Calculated properties

formula  space group  case  expt.  method  remark  surface energy [J m-2]
BaCP2  R-3m  (10-10) surface, 4.5 Å film  -  MACE-MPA-0 (machine-learned potential)  -  0.22
antifluorite Mg2Pb  -  (110) face, 19.6 Å thick film  -  LDA (VWN)  doubtful: it includes the strain energy of another functional's geometry  0.62
ordered Si1.5Ge0.5C  I-4m2  (100) face, 9.8 Å thick film  -  PBEsol  -  1.17
orthorhombic GeN2Zn  -  (100) face, 13.6 Å thick film  -  PBEsol+D3  doubtful: it includes the strain energy of another functional's geometry  2.24
Cd2PbS3  Imm2  (100) face, 4.2 Å thick film  -  PBEsol  -  0.27
AgNi  P-6m2  (11-20) face, 4.0 Å thick film  -  PET-OMat-S (machine-learned potential)  -  1.24
hexagonal GaP  -  (10-10) face, 10.1 Å thick film  GaP (zinc-blende, F-43m): surface energy 1.9 J/m² ((110) face)  PET-OMat-S (machine-learned potential)  -  0.64
Co3Si2  P-6m2  (11-20) surface, 5.6 Å film  -  r²SCAN+rVV10  doubtful: it includes the strain energy of another functional's geometry  2.24
Cu2Al3  C2/m  (010) surface, 13.1 Å film  -  r2SCAN  doubtful: it includes the strain energy of another functional's geometry  1.14
ferroelectric orthorhombic HfO2  -  (010) face, 10.1 Å thick film  -  LDA  doubtful: it includes the strain energy of another functional's geometry  2.32
PtSTe  P3m1  (11-20) surface, 5.8 Å film  -  PBEsol  -  0.89
ordered Hf0.5Ti0.5Si  P2_1/m  (010) face, 5.6 Å thick film  -  PBE  -  1.83
FeNi2  I4/mmm  (100) face, 3.8 Å thick film  -  PET-OMat-S (machine-learned potential)  -  2.45
ZnZr2  I4/mmm  (100) face, 6.6 Å thick film  -  LDA  doubtful: it includes the strain energy of another functional's geometry  1.98
chalcopyrite AlCuTe2  -  (110) face, 4.2 Å thick film  -  PBEsol  -  0.36
O4SnW  I4_1md  (110) face, 9.5 Å thick film  -  r²SCAN+D3(BJ)  doubtful: it includes the strain energy of another functional's geometry  -0.18